{"compound": "Zr2CSb", "space_group": "P63/mmc", "method": "AM05", "formation enthalpy [eV atom⁻¹]": -0.88}